formula, system, theory, remark, C_Q(¹⁷O) [MHz]
melt-quenched amorphous InGaZnO4 (quench rate 270 K/ps), "O atom (bonded to 1 In, 1 Ga and 2 Zn at 1.95 to 2.37 Å), quenched sample no. 4, free of defects", LAK on r²SCAN geometries, such values missed their lab check; a learned potential made the glass, -2.59